Calculated properties

When a vacancy–carbon defect pair (Vac_O–C_O) in orthorhombic HfO2 (Pca21) (charge state -2, 4-fold coordinated O site, C1 symmetry) is calculated with r2SCAN meta-GGA, the mean distance from C to 4 Hf neighbours (for the defect's C) is 2.111 Å and the net spin moment is 0 μB.